First-principles data

With a collision-limit estimate on ωB97M(2)//PBE0-D3(BJ), we obtain for the gas-phase reaction [Zr(SH)4]2 → 2 Zr(SH)4 (remark: not checked against measurements) a log10 of an upper bound on the high-pressure rate constant in s⁻¹ (200 °C) of 4.1, a log10 of an upper bound on the high-pressure rate constant in s⁻¹ (300 °C) of 6.9 and a log10 of an upper bound on the high-pressure rate constant in s⁻¹ (400 °C) of 8.9.
Calculations on the gas-phase reaction Ga(NH2)(NMe2)2 → Ga(NH2)(NMe2) + NMe2 with a collision-limit estimate on ωB97M(2)//PBE0-D3(BJ) (remark: not checked against measurements) yield a log10 of an upper bound on the high-pressure rate constant in s⁻¹ (200 °C) of -14.9, a log10 of an upper bound on the high-pressure rate constant in s⁻¹ (300 °C) of -8.8 and a log10 of an upper bound on the high-pressure rate constant in s⁻¹ (400 °C) of -4.5.
With a collision-limit estimate on ωB97M(2)//PBE0-D3(BJ), we obtain for the gas-phase reaction Sn(MeCp)2 → Sn(MeCp) + MeCp (remark: not checked against measurements) a log10 of an upper bound on the high-pressure rate constant in s⁻¹ (200 °C) of -9.6, a log10 of an upper bound on the high-pressure rate constant in s⁻¹ (300 °C) of -4.3 and a log10 of an upper bound on the high-pressure rate constant in s⁻¹ (400 °C) of -0.6.
Calculations on the gas-phase reaction Zr(nPr)4 → Zr(nPr)3 + nPr with a collision-limit estimate on CCSD(T)//PBE0-D3(BJ) (remark: not checked against measurements) yield a log10 of an upper bound on the high-pressure rate constant in s⁻¹ (200 °C) of -12.9, a log10 of an upper bound on the high-pressure rate constant in s⁻¹ (300 °C) of -7.1 and a log10 of an upper bound on the high-pressure rate constant in s⁻¹ (400 °C) of -3.0.
Calculations on the gas-phase reaction GeI2 → GeI + I with a collision-limit estimate on PBE0-D3(BJ) (remark: not checked against measurements; spin-orbit coupling is treated only roughly) yield a log10 of an upper bound on the high-pressure rate constant in s⁻¹ (200 °C) of -13.1, a log10 of an upper bound on the high-pressure rate constant in s⁻¹ (300 °C) of -8.1 and a log10 of an upper bound on the high-pressure rate constant in s⁻¹ (400 °C) of -4.6.
Calculations on the gas-phase reaction TiF3(OH) → TiF2(OH) + F with a collision-limit estimate on ωB97M(2)//PBE0-D3(BJ) (remark: not checked against measurements) yield a log10 of an upper bound on the high-pressure rate constant in s⁻¹ (200 °C) of -43.7, a log10 of an upper bound on the high-pressure rate constant in s⁻¹ (300 °C) of -33.1 and a log10 of an upper bound on the high-pressure rate constant in s⁻¹ (400 °C) of -25.6.
With a collision-limit estimate on ωB97M(2)//PBE0-D3(BJ), we obtain for the gas-phase reaction MoOBr4 → MoBr4 + O (remark: not checked against measurements) a log10 of an upper bound on the high-pressure rate constant in s⁻¹ (200 °C) of -35.0, a log10 of an upper bound on the high-pressure rate constant in s⁻¹ (300 °C) of -26.0 and a log10 of an upper bound on the high-pressure rate constant in s⁻¹ (400 °C) of -19.6.
With a collision-limit estimate on ωB97M-V//PBE0-D3(BJ), we obtain for the gas-phase reaction Hf(NHMe)(OMe)3 → Hf(OMe)3 + NHMe (remark: not checked against measurements) a log10 of an upper bound on the high-pressure rate constant in s⁻¹ (200 °C) of -23.3, a log10 of an upper bound on the high-pressure rate constant in s⁻¹ (300 °C) of -15.7 and a log10 of an upper bound on the high-pressure rate constant in s⁻¹ (400 °C) of -10.3.